{"compound": "AgSO₃F", "space_group": "C2/m", "method": "r2SCAN+rVV10", "average Bader volume of Ag [Å^3]": 20.2, "average Bader volume of S [Å^3]": 3.6, "average Bader volume of O [Å^3]": 14.9, "average Bader volume of F [Å^3]": 13.1}
{"compound": "CaAu2Zn", "space_group": "R-3m", "method": "r²SCAN", "average Bader volume of Ca [Å^3]": 14.0, "average Bader volume of Au [Å^3]": 27.7, "average Bader volume of Zn [Å^3]": 15.4}